Computed values

According to r2SCAN, an O atom (bonded to 2 In and 1 Ga; 2.42 Å from the defect) at interstitial H (charge +1; as a hydroxyl; nearest metals In at 2.5 Å, In at 2.7 Å, In at 2.7 Å, Zn at 2.7 Å and Ga at 2.7 Å) in a-InGaZnO4 obtained at a quenching rate of 3 K ps⁻¹ (remark: such values missed their lab check; a learned potential made the glass) has a quadrupole coupling C_Q of ¹⁷O of 5.06 MHz and a field-gradient asymmetry η of 0.50.